thortveitite-type In2Si2O7(010) grown on hexagonal CdSe(10-10) by r²SCAN+rVV10 → work of interfacial separation 1.16 J m-2, shortest film–substrate distance 2.17 Å, potential step due to the interface dipole -0.52 eV
antiperovskite Ti3InN(100) grown on cubic NbC(100) by r²SCAN+rVV10 → work of interfacial separation 3.02 J m-2, shortest film–substrate distance 2.09 Å, interfacial contact potential -0.05 eV
orthorhombic SrRuO3(010) grown on orthorhombic YGe3(010) by r²SCAN+rVV10 → work of interfacial separation 5.32 J m-2, shortest film–substrate distance 2.15 Å, interfacial contact potential 2.08 eV
cubic InP(100) grown on cubic CaSe(100) by r²SCAN+rVV10 → work of interfacial separation 0.88 J m-2, shortest film–substrate distance 2.94 Å, potential step due to the interface dipole 1.04 eV